{"compound": "RuP4", "space_group": "C222_1, No. 20", "method": "HSE12", "electron band mass [m_0]": 0.34}